Simulation summary

r2SCAN run on Zr₂Co₂Ag in Immm, orthorhombic finished: spin polarization near EF = -1.39 %, largest on-site spin moment = 0.943 Bohr magnetons
PBEsol run on ErFe₂Si₂ in I4/mmm, tetragonal, +2% biaxial strain in the (001) plane, other dimensions held finished: spin polarization near EF = -73.86 %, largest on-site spin moment = 2.623 Bohr magnetons, energy relative to the unstrained structure = -8.393 meV/atom, half-trace of the in-plane stress tensor (compression negative) = 6.019 GPa
PBEsol run on Nd₂AuZnSi₂ in P6̄m2, hexagonal, at 4 GPa finished: spin polarization near EF = 92.56 %, largest on-site spin moment = 3.291 Bohr magnetons
r2SCAN run on Mn₂CoSn in F4̄3m, cubic, -2% biaxial strain in the (111) plane (remark: doubtful: the run may have ended in a false, metastable or unconverged electronic or spin state) finished: spin polarization near EF = -10.10 %, largest on-site spin moment = 3.886 Bohr magnetons